DFT results

Crystal	System	Method	Remark	Shortest Mg–Al interatomic distance [Å]	Δδn (normal expansion, relative to clean GB) [Å]
magnesium at a coherent Σ3 (111)[1-10] twin boundary in face-centered cubic aluminum	substituting for Al, 2.89 solute atoms per nm²	DFT-r2SCAN	the solute's site lies off the boundary plane	2.84	0.07